{"compound": "Sc₂GeS₄", "space_group": "R3̄m", "system": "lattice parameters set to Sc₂GeSe₄ values", "method": "r²SCAN+D3(BJ)", "mean NN distance [Å]": 2.466, "mean S-site bond distance (CN = 3) [Å]": 2.471}
{"compound": "beta-HfMo2O8", "space_group": "C2/c", "system": "+2% biaxial strain in the (001) plane, other dimensions held", "method": "HSE06 hybrid DFT", "mean NN distance [Å]": 1.825, "min. Hf–1NN distance [Å]": 2.153, "distance from hafnium to the furthest atom in its first coordination sphere [Å]": 2.361}
{"compound": "In₂Si₂S₃O₃", "space_group": "P1", "system": "+2% [001] uniaxial strain, lateral dimensions fixed", "method": "HSE06 hybrid DFT", "mean NN distance [Å]": 1.913, "min. Si–1NN distance [Å]": 1.631, "distance from silicon to the furthest atom in its first coordination sphere [Å]": 1.648}
{"compound": "SnPbAs₂", "space_group": "I4̄2d", "system": "lattice parameters set to CdSnAs₂ values", "method": "DFT (PBEsol)", "mean NN distance [Å]": 2.578, "mean Pb-site bond distance (CN = 4) [Å]": 2.743}
{"compound": "Sc₄PAsBi₂", "space_group": "P2/m", "system": "+5.4% shear deformation between [010] and [001]", "method": "r2SCAN meta-GGA", "mean NN distance [Å]": 2.751, "min. P–1NN distance [Å]": 2.679, "distance from phosphorus to the furthest atom in its first coordination sphere [Å]": 2.731}
{"compound": "TiPbF₆", "space_group": "Fm3̄m", "system": "lattice parameters set to CaTiF₆ values", "method": "HSE06 hybrid DFT", "mean NN distance [Å]": 1.885, "mean Pb-site bond distance (CN = 6) [Å]": 2.302}
{"compound": "GaIn₄As₅", "space_group": "Imm2", "system": "lattice parameters set to In₄GaP₅ values", "method": "r2SCAN meta-GGA", "mean NN distance [Å]": 2.483, "mean As-site bond distance (CN = 4) [Å]": 2.520}
{"compound": "Al₄GaN₅", "space_group": "Imm2", "system": "+1% [100] uniaxial strain, lateral dimensions fixed", "method": "r2SCAN meta-GGA", "mean NN distance [Å]": 1.896, "min. Ga–1NN distance [Å]": 1.951, "distance from gallium to the furthest atom in its first coordination sphere [Å]": 1.960}
{"compound": "Ga₄BAs₅", "space_group": "I4̄m2", "system": "lattice parameters set to Ga₄BP₅ values", "method": "r2SCAN meta-GGA", "mean NN distance [Å]": 2.268, "mean As-site bond distance (CN = 4) [Å]": 2.289}
{"compound": "RbAg2RhF6", "space_group": "R-3", "system": "+1.6% biaxial strain in the (11-20) plane, other dimensions held", "method": "r2SCAN meta-GGA", "mean NN distance [Å]": 2.146, "min. Ag–1NN distance [Å]": 2.357, "distance from silver to the furthest atom in its first coordination sphere [Å]": 2.369}
{"compound": "V₂TaN₃", "space_group": "P4/mmm", "system": "lattice parameters set to TaNb₂N₃ values", "method": "DFT (PBEsol)", "mean NN distance [Å]": 2.095, "mean V-site bond distance (CN = 4) [Å]": 2.116}
{"compound": "Al₄In₂P₃As₃", "space_group": "P3m1", "system": "lattice parameters set to Ga₂Al₄P₃As₃ values", "method": "r2SCAN meta-GGA", "mean NN distance [Å]": 2.368, "mean In-site bond distance (CN = 4) [Å]": 2.482}